{"compound": "Sn3S5Se", "space_group": "P3m1", "method": "HSE06@PBE", "computed energy gap [eV]": 1.4}